When CsAuH<sub>3</sub> (I4/mmm) is calculated with BEEF-vdW, the reciprocal of the direction-averaged inverse hole effective mass is 0.696 m_0. When Mg<sub>3</sub>ZnGe<sub>2</sub>O<sub>8</sub> (R-3m) is calculated with HSE06 (remark: doubtful), the reciprocal of the direction-averaged inverse hole effective mass is 1.379 m_0. We ran vdW-DF on Ta<sub>3</sub>VO<sub>10</sub> (P1) and found that its reciprocal of the direction-averaged inverse hole effective mass is 4.000 m_0. We ran HSE06 on TiPtO<sub>4</sub> (I4<sub>1</sub>md) and found that its reciprocal of the direction-averaged inverse hole effective mass is 1.449 m_0. When Zr8Pd5Pt3Sn2Ge2Si4 (Cm) is calculated with r2SCAN, the reciprocal of the direction-averaged inverse hole effective mass is 0.502 m_0 and the mixing energy relative to Zr<sub>4</sub>Pt<sub>4</sub>SnGeSi<sub>2</sub> and Zr<sub>4</sub>Pd<sub>4</sub>SnGeSi<sub>2</sub> in the Pm structure is -0.947 meV atom⁻¹. We ran GLLB-SC on an atomically thin sheet of As<sub>2</sub>S<sub>2</sub>Se (P2<sub>1</sub>/c) (1L nanosheet) and found that its reciprocal of the direction-averaged inverse hole effective mass is 1.422 m_0. When Cu<sub>4</sub>ZnCdSi<sub>2</sub>S<sub>4</sub>Se<sub>4</sub> (P1) is calculated with PBEsol (remark: doubtful: it relaxed to a cell whose proportions differ from the given one's by over 8%), the reciprocal of the direction-averaged inverse hole effective mass is 0.344 m_0 and the mixing energy relative to Cu<sub>2</sub>ZnSiS<sub>2</sub>Se<sub>2</sub> and Cu<sub>2</sub>CdSiS<sub>2</sub>Se<sub>2</sub> in the C2 structure is 4.416 meV atom⁻¹. We ran r2SCAN on Sr<sub>6</sub>TiO<sub>8</sub> (Fm-3m) and found that its reciprocal of the direction-averaged inverse hole effective mass is 1.336 m_0. We ran r2SCAN+rVV10 on Ti<sub>3</sub>Pt<sub>2</sub>NiGe<sub>3</sub> (Imm2) (remark: doubtful) and found that its reciprocal of the direction-averaged inverse hole effective mass is 0.753 m_0. When In<sub>4</sub>SiCS<sub>2</sub> (I-42m) is calculated with PBEsol+D3, the reciprocal of the direction-averaged inverse hole effective mass is 0.574 m_0, the arithmetic mean of the Voigt and Reuss shear moduli is 29.53 GPa, the polycrystalline Young's modulus (Hill) is 77.85 GPa, the max. Γ phonon freq. (computed cell) is 589.0 cm-1, the Poisson's ratio ν<sub>H</sub> in the Hill approximation is 0.318 and the polycrystalline longitudinal elastic wave velocity v<sub>l</sub> is 4.656 km s⁻¹. When IrPTe (Pmn2<sub>1</sub>) is calculated with TPSS, the reciprocal of the direction-averaged inverse hole effective mass is 0.265 m_0. We ran r2SCAN on Sr<sub>4</sub>CaBi<sub>2</sub>O<sub>2</sub> (P4/mmm) and found that its reciprocal of the direction-averaged inverse hole effective mass is 0.211 m_0, its arithmetic mean of the Voigt and Reuss shear moduli is 28.91 GPa, its polycrystalline Young's modulus (Hill) is 71.96 GPa, its elastic tensor component C<sub>11</sub> is 76.07 GPa, its elastic tensor component C<sub>12</sub> is 43.53 GPa and its elastic tensor component C<sub>13</sub> is 22.59 GPa.